Simulation summary

r²SCAN predicts that Be3Cs2F12Mg2 in P2_13 has a G of 35 GPa and a Young modulus of 86 GPa.
r²SCAN gives Sr2Ca2Ru5Os3As8 in P2 a G of 42 GPa and a Young modulus of 107 GPa.
r²SCAN gives NTi9 in Cmmm a G of 75 GPa and a Young modulus of 186 GPa.
PBEsol gives Co15Lu2Ru2 in R-3m a G of 88 GPa and a Young modulus of 229 GPa.
r²SCAN predicts that Ag3CCo6 in Fmmm has a G of 46 GPa and a Young modulus of 125 GPa.
r2SCAN+rVV10 predicts that AuCd2Rh3Y2 in P-4m2 has a G of 37 GPa and a Young modulus of 100 GPa.
r²SCAN predicts that AuCo2Ge2Pd in Amm2 has a G of 40 GPa and a Young modulus of 111 GPa.
r2SCAN+U predicts that Mg2NiO3 in P-3m1 has a G of 126 GPa and a Young modulus of 306 GPa.
r2SCAN+U predicts that Mn2O3 in C2/c has a G of 79 GPa and a Young modulus of 205 GPa.
r²SCAN predicts that Cr3O8Rb in P-3 has a G of 23 GPa and a Young modulus of 50 GPa.
r²SCAN gives TiVCrSb3 in P-6c2 a G of 47 GPa and a Young modulus of 118 GPa.
r2SCAN+rVV10 gives CuPd2Rb2S4 in Pm a G of 11 GPa and a Young modulus of 30 GPa.
r²SCAN predicts that YbScAlSi2 in P42/mnm has a G of 69.9 GPa and a Young modulus of 167 GPa.
r2SCAN+rVV10 gives F3O6P3 in R3m a G of 7 GPa and a Young modulus of 18 GPa.
r²SCAN predicts that CoGaHf2Mn2 in C2/m has a G of 88 GPa and a Young modulus of 216 GPa.
r2SCAN+U predicts that perovskite CdO3V has a G of 93 GPa and a Young modulus of 242 GPa.
r2SCAN+rVV10 predicts that PbSnTe2 in Fd-3m has a G of 29.7 GPa and a Young modulus of 73 GPa.
r²SCAN predicts that FePdSb4 in P2_12_12 has a G of 52 GPa and a Young modulus of 129 GPa.
r2SCAN+U gives CuLuO3 in Pnma a G of 70 GPa and a Young modulus of 183 GPa.
r²SCAN predicts that C2TaW in R-3m has a G of 215.4 GPa and a Young modulus of 539 GPa.
r2SCAN+U predicts that Mn3O4 in I41/amd has a G of 50 GPa and a Young modulus of 133 GPa.
r²SCAN predicts that ScVGe in I4/mmm has a G of 59 GPa and a Young modulus of 148 GPa.
r2SCAN+U gives CdMn3O8Ti2 in P222_1 a G of 52 GPa and a Young modulus of 141 GPa.
r²SCAN gives ordered In0.25Ga0.75N in I-42m a G of 93 GPa and a Young modulus of 239 GPa.